Zr4P3O (space group Cmmm) was studied in GGA-PBEsol, where its formation energy per atom equals -1.6 eV/atom.
YLiO2 (space group P63/mmc) was studied in GGA-PBEsol, where its formation energy per atom equals -2.9 eV/atom.